DFT results

A C atom (in a molecule with no bond to the surface; bonded to 3 H and Si; one of 3 alike) of intact adsorbed trimethyl(pyrrolidino)silane on α-cristobalite SiO2(101) with 4.9 single silanols per nm² (coverage 0.61 per nm²) was studied in HSE06 ΔSCF on r2SCAN+rVV10 geometries (remark: its lab check passed, but had no case like this), where its C 1s binding energy (referenced to the vacuum level of the adsorbate-free surface, calibrated to one measured line) equals 289.64 eV.
Within PBEsol ΔSCF on r2SCAN+rVV10 geometries, a C atom (bonded to H, 2 C and Mg; C-C 1.40 to 1.45 Å, C-Mg 2.50 Å) of intact adsorbed MgCp2 on clean α-Al2O3(0001) (coverage 0.73 × 10¹⁴ cm⁻²) (remark: its lab check passed, but had no case like this; partly dissociated, with a bond stretched by over 18%) is found to have a C 1s binding energy (referenced to the vacuum level of the adsorbate-free surface, calibrated to one measured line) of 288.95 eV.
Within PBEsol ΔSCF on r2SCAN+rVV10 geometries, a C atom (in C2H3O; bonded to O and C, and to N of the surface) of reacted acetic acid (split into C2H3O (on N and Si) and OH (on Si)) on adsorbate-free β-Si3N4(0001) (coverage 0.67 × 10¹⁴ cm⁻²) (remark: its lab check passed, but had no case like this; the surface is metastable, as it has a lower form; other products may be lower; less sure, as electrons probably drifted into a level that the hole pulls down) is found to have a C 1s binding energy (referenced to the vacuum level of the adsorbate-free surface, calibrated to one measured line) of 293.73 eV.
A C atom (in C6H6N; bonded to H and 2 C, and to Mo of the surface; C-C 1.43 to 1.46 Å, C-surface Mo 2.25 Å; one of 2 alike) of the adsorbed product of the step aniline → NHPh* + H* (aniline dissociates at a bond to H) on clean Mo(110) (coverage 0.89 × 10¹⁴ cm⁻²) was studied in r2SCAN ΔSCF on r2SCAN+rVV10 geometries (remark: its lab check passed, but had no case like this; the product may have lower forms), where its E_B(C 1s) (E_F = 0, calibrated to one experimental line) equals 283.94 eV.
A C atom (bonded to 3 H and Al) of intact adsorbed AlMeCl2 on adsorbate-free Si(100) with buckled Si-Si dimers in a p(2×2) arrangement (coverage 0.85 × 10¹⁴ cm⁻²) was studied in HSE06 ΔSCF on r2SCAN+rVV10 geometries (remark: its lab check passed, but had no case like this; at best metastable, as a reacted form is lower), where its C 1s binding energy (referenced to the vacuum level of the adsorbate-free surface, calibrated to one measured line) equals 289.09 eV.
Within HSE06 ΔSCF on r2SCAN+rVV10 geometries, a C atom (in C11H24N3Zr; bonded to H, 2 C and Zr; one of 5 alike) of reacted ZrCp(NMe2)3 (turned into C11H24N3Zr (with H from the slab, on Ga and O)) on a-InGaZnO4 functionalized with OH at 6.9 groups/nm² (coverage 0.86 × 10¹⁴ cm⁻²) (remark: its lab check passed, but had no case like this; one small patch, and a learned potential made the glass; the surface is metastable, as it has a lower form; other products may be lower) is found to have a C 1s binding energy (referenced to the vacuum level of the adsorbate-free surface, calibrated to one measured line) of 289.97 eV.
Within HSE06 ΔSCF on r2SCAN+rVV10 geometries, a C atom (bonded to H and 2 C) of intact adsorbed acetylacetone (enol) on a-HfO2 functionalized with OH at 6.7 groups/nm² (coverage 0.84 × 10¹⁴ cm⁻²) (remark: its lab check passed, but had no case like this; one small patch, and a learned potential made the glass) is found to have a C 1s binding energy (referenced to the vacuum level of the adsorbate-free surface, calibrated to one measured line) of 289.72 eV.
Within r2SCAN ΔSCF on r2SCAN+rVV10 geometries, a C atom (bonded to 2 H and 2 C; 1.5 Å above the adsorbate-free surface's top heavy atom) of intact adsorbed butanal on Ru(0001), with a quarter layer of O in hcp hollows (2×2) (coverage 0.99 per nm²) (remark: its lab check passed, but had no case like this) is found to have an E_B(C 1s) (E_F = 0, calibrated to one experimental line) of 284.25 eV.
A C atom (bonded to H, C and N, and to O of the surface) of intact adsorbed pyrrole on (111) surface of iridium with 25% of its fcc hollows occupied by oxygen in a 2×2 superstructure (coverage 0.98 × 10¹⁴ cm⁻²) was studied in RPBE ΔSCF on r2SCAN+rVV10 geometries (remark: its lab check passed, but had no case like this; a bond of the surface opens), where its E_B(C 1s) (E_F = 0, calibrated to one experimental line) equals 286.38 eV.
A C atom (bonded to 3 H and Al) of intact adsorbed AlMeCl2 on bare RuAl(110) surface (coverage 1.00 × 10¹⁴ cm⁻²) was studied in PBEsol ΔSCF on r2SCAN+rVV10 geometries (remark: its lab check passed, but had no case like this; at best metastable, as a reacted form is lower), where its E_B(C 1s) (E_F = 0, calibrated to one experimental line) equals 283.06 eV.
Within r2SCAN ΔSCF on r2SCAN+rVV10 geometries, a C atom (bonded to 3 H and C; one of 4 alike) of gaseous bis(acetylacetonato)zinc (Zn(acac)2) (isolated, in vacuum) (remark: its lab check passed, but lacked some of these elements) is found to have an E_B(C 1s) (E_vac = 0, calibrated to one experimental line) of 290.62 eV, an E_B(C 1s) − E_B(C 1s of C bonded to 4 H in gas-phase CH4) of -0.22 eV, an initial-state contribution to the carbon 1s chemical shift from carbon with 4 bonded hydrogen neighbours in CH4 vapour of 0.55 eV and a final-state effect on the C 1s core-electron binding energy shift from C bonded to 4 H in gaseous CH4 of -0.77 eV.
Within PBEsol ΔSCF on r2SCAN+rVV10 geometries, a C atom (bonded to H, 2 C and Ru; one of 4 alike) of intact adsorbed tricarbonyl(1,3-cyclohexadiene)ruthenium on clean Cu(111) (coverage 1.14 × 10¹⁴ cm⁻²) (remark: its lab check passed, but had no case like this; at best metastable, as a reacted form is lower; a charge-transfer final state, so the main line may lie higher) is found to have an E_B(C 1s) (E_F = 0, calibrated to one experimental line) of 284.85 eV.